Simulation summary

## BaSc2S3 in P-3m1
optB88-vdW results
c33: 117.8 GPa
c44: 61.25 GPa
polycrystalline Poisson's ratio ν (Hill average): 0.264
longitudinal wave speed cL in a polycrystal: 5.727 km/s
transverse acoustic velocity vT in polycrystalline form: 3.243 km/s
θD from elastic constants: 384.9 K

## hexagonal Hf₅In in #189
PBEsol results
c33: 202.4 GPa
c44: 56.86 GPa
polycrystalline Poisson's ratio ν (Hill average): 0.276
longitudinal wave speed cL in a polycrystal: 3.851 km/s
transverse acoustic velocity vT in polycrystalline form: 2.144 km/s
θD from elastic constants: 256.1 K

## Pd3Tl2Se2 in R-3m
HSE06 results
c33: 61.16 GPa
c44: 17.75 GPa
polycrystalline Poisson's ratio ν (Hill average): 0.384
longitudinal wave speed cL in a polycrystal: 2.616 km/s
transverse acoustic velocity vT in polycrystalline form: 1.134 km/s
θD from elastic constants: 137.8 K

## hexagonal Hf₃Pt₂Ag₃ in #189
r2SCAN results
c33: 187.6 GPa
c44: 57.03 GPa
polycrystalline Poisson's ratio ν (Hill average): 0.337
longitudinal wave speed cL in a polycrystal: 3.891 km/s
transverse acoustic velocity vT in polycrystalline form: 1.928 km/s
θD from elastic constants: 241.9 K

## trigonal BaTiV₂O₈ in #164
PBEsol results
c33: 101.5 GPa
c44: 29.81 GPa
polycrystalline Poisson's ratio ν (Hill average): 0.307
longitudinal wave speed cL in a polycrystal: 5.679 km/s
transverse acoustic velocity vT in polycrystalline form: 2.997 km/s
θD from elastic constants: 401.5 K

## SrRu2GeP in I4mm
BEEF-vdW results
c33: 76.03 GPa
c44: 54.95 GPa
polycrystalline Poisson's ratio ν (Hill average): 0.202

## tetragonal Rh₄Pt in #87
PBEsol results
c33: 457.0 GPa
c44: 194.0 GPa
polycrystalline Poisson's ratio ν (Hill average): 0.270
longitudinal wave speed cL in a polycrystal: 5.908 km/s
transverse acoustic velocity vT in polycrystalline form: 3.318 km/s
θD from elastic constants: 458.4 K

## tetragonal RuCo₂Ni₂Si₁₀ in #139
HSE06 results
c33: 256.2 GPa
c44: 94.92 GPa
polycrystalline Poisson's ratio ν (Hill average): 0.340

## tetragonal Be₂GeSiAs₄ in #82
PBEsol results
c33: 134.6 GPa
c44: 67.40 GPa
highest phonon frequency at q = 0 for the cell used in the calculation: 558.6 cm^-1
polycrystalline Poisson's ratio ν (Hill average): 0.216
longitudinal wave speed cL in a polycrystal: 5.820 km/s
transverse acoustic velocity vT in polycrystalline form: 3.501 km/s

## hexagonal SrNi₂Mg₃ in #191
HSE06 results
c33: 93.73 GPa
c44: 33.75 GPa
polycrystalline Poisson's ratio ν (Hill average): 0.266
longitudinal wave speed cL in a polycrystal: 4.841 km/s
transverse acoustic velocity vT in polycrystalline form: 2.733 km/s
θD from elastic constants: 329.3 K

## rhombohedral Ti₂Ru₄PtAl₃ in #160
PBEsol results
c33: 379.5 GPa
c44: 117.6 GPa
polycrystalline Poisson's ratio ν (Hill average): 0.278
longitudinal wave speed cL in a polycrystal: 6.412 km/s
transverse acoustic velocity vT in polycrystalline form: 3.556 km/s
θD from elastic constants: 493.0 K

## tetragonal YSc₂Ni₃ in #123
PBEsol results
c33: 177.7 GPa
c44: 40.27 GPa
polycrystalline Poisson's ratio ν (Hill average): 0.324
longitudinal wave speed cL in a polycrystal: 5.264 km/s
transverse acoustic velocity vT in polycrystalline form: 2.684 km/s
θD from elastic constants: 353.3 K

## tetragonal ScZrSi in #129
PBEsol results
c33: 221.3 GPa
c44: 53.99 GPa
polycrystalline Poisson's ratio ν (Hill average): 0.299
longitudinal wave speed cL in a polycrystal: 5.879 km/s
transverse acoustic velocity vT in polycrystalline form: 3.150 km/s
θD from elastic constants: 387.2 K

## SrAu4CuGa2 in R-3m
PBEsol results
c33: 93.66 GPa
c44: 20.18 GPa
polycrystalline Poisson's ratio ν (Hill average): 0.365
longitudinal wave speed cL in a polycrystal: 3.161 km/s
transverse acoustic velocity vT in polycrystalline form: 1.456 km/s
θD from elastic constants: 182.8 K

## rhombohedral KNaSr₂Br₆ in #146
PBEsol results
c33: 22.64 GPa
c44: 7.77 GPa
polycrystalline Poisson's ratio ν (Hill average): 0.356
longitudinal wave speed cL in a polycrystal: 2.826 km/s
transverse acoustic velocity vT in polycrystalline form: 1.337 km/s
θD from elastic constants: 136.3 K

## AgTlO2 in R-3m
HSE06 results
c33: 263.5 GPa
c44: 8.11 GPa
polycrystalline Poisson's ratio ν (Hill average): 0.404

## LaPtAs in I41md
PBEsol results
c33: 215.8 GPa
c44: 35.53 GPa
polycrystalline Poisson's ratio ν (Hill average): 0.344
longitudinal wave speed cL in a polycrystal: 4.108 km/s
transverse acoustic velocity vT in polycrystalline form: 2.003 km/s
θD from elastic constants: 238.8 K

## tetragonal LaYBi in #129
r2SCAN results
c33: 119.2 GPa
c44: 25.98 GPa
polycrystalline Poisson's ratio ν (Hill average): 0.256
longitudinal wave speed cL in a polycrystal: 3.633 km/s
transverse acoustic velocity vT in polycrystalline form: 2.082 km/s
θD from elastic constants: 215.1 K

## hexagonal Sc₆PtS₂ in #189
PBEsol results
c33: 128.7 GPa
c44: 64.44 GPa
polycrystalline Poisson's ratio ν (Hill average): 0.308
longitudinal wave speed cL in a polycrystal: 5.249 km/s
transverse acoustic velocity vT in polycrystalline form: 2.765 km/s
θD from elastic constants: 348.8 K

## tetragonal BaSr₂Ca₃ in #123
PBEsol results
c33: 17.39 GPa
c44: 13.52 GPa
polycrystalline Poisson's ratio ν (Hill average): 0.323

## trigonal Ti₃NbS₈ in #164
GFN1-xTB (tight binding) results
remark: doubtful: it relaxed to a cell whose proportions differ from the given one's by over 8%
c33: 83.67 GPa
c44: 1.52 GPa
highest phonon frequency at q = 0 for the cell used in the calculation: 345.2 cm^-1
ΔH_mix relative to TiS₂ (P3̄m1) and NbS₂ (P3̄m1): 6.548 meV/atom
polycrystalline Poisson's ratio ν (Hill average): 0.364

## hexagonal Mo₄Co₃ in #191
HSE06 results
c33: 624.3 GPa
c44: 129.1 GPa
polycrystalline Poisson's ratio ν (Hill average): 0.372

## Mo2Pd3 in I4/mmm
PBEsol results
c33: 349.6 GPa
c44: 134.7 GPa
polycrystalline Poisson's ratio ν (Hill average): 0.308
longitudinal wave speed cL in a polycrystal: 5.753 km/s
transverse acoustic velocity vT in polycrystalline form: 3.030 km/s
θD from elastic constants: 412.1 K

## rhombohedral Ti₂PS₂ in #166
rVV10 results
c33: 66.99 GPa
c44: 16.48 GPa
polycrystalline Poisson's ratio ν (Hill average): 0.259